Formula; Space group; Method; Elastic stiffness constant C44 [GPa]; ν (Hill average); Polycrystalline P-wave velocity [km s⁻¹]; S-wave velocity of the polycrystalline material [km s⁻¹]; Debye temperature from elastic constants [K]
trigonal BeZn₅Se₆ (beryllium zinc selenide); P3m1, no. 156; PET-MAD-S 1.6 (machine-learned potential); 26.66; 0.285; 4.504; 2.471; 293.4
tetragonal intermetallic TaZn₆Al; P4/mmm, no. 123; MACE-MPA-0 (machine-learned potential); 26.15; 0.341; 4.218; 2.074; 279.9